DFT results

We ran r2SCAN on MnMgCaP2 (P3m1, #156) and found that its largest atomic moment is 4.05 μB, its magnetisation is 0.00 T and its lead of parallel spins over the best other order is -144 meV per magnetic atom.

We ran r²SCAN+rVV10 on CoMgS2 (Pna21, #33) and found that its largest atomic moment is 2.29 μB, its magnetisation is 0.00 T and its lead of parallel spins over the best other order is -86 meV per magnetic atom.

When V2Bi2O7 (Cc, #9) is calculated with r²SCAN+U, the density is 7.43 g/cm³ and the energy above competing phases is 47 meV/atom.

When the (11-22) surface of SrNaP (P-62m, #189) is calculated with r2SCAN (remark: perhaps lowered by a distortion), the surface energy is 0.77 J/m2.

We ran r²SCAN+rVV10 on GaInS3 (Pnnm, #58) and found that its volume is 22.3 Å³/atom.

We ran r2SCAN on RhFe2 (Cmmm, #65) and found that its bulk modulus is 210 GPa.

We ran r²SCAN+U on BeCu2O3 (I-4m2, #119) and found that its volume is 9.4 Å³/atom.

When AlHfBa (Cmcm, #63) is calculated with r2SCAN, the energy of formation is -0.28 eV/atom.

When the (100) surface of AlGa4Ru6Cr (Immm, #71) is calculated with r2SCAN, the work function is 4.69 eV.

We ran r²SCAN+rVV10 on BiInHfSe (P-3m1, #164) and found that its density is 8.72 g/cm³, its energy above competing phases is 254 meV/atom, its cohesive energy is 4.10 eV/atom and its states at Fermi level is 0.61 per eV per atom.

We ran r2SCAN on the (001) surface of Fe4CoSiB2 (I4/mcm) and found that its work function is 4.59 eV.

When Nb4SiS8 (F-43m, #216) is calculated with r²SCAN+rVV10, the volume is 18.8 Å³/atom.

When In3YO6 (C2, #5) is calculated with r2SCAN, the net moment is 0.00 μB/atom.

We ran G₀W₀@r²SCAN on SrSiF6·2H2O (C2/m, #12) and found that its calculated excess of the least direct gap over the band gap by G0W0, before the exciton is 0.11 eV.

We ran r2SCAN on MoLa3O6 (P21/c, #14) and found that its volume is 15.2 Å³/atom.

When AlHfC (P4/nmm, #129) is calculated with r2SCAN, the energy of formation is -0.62 eV/atom.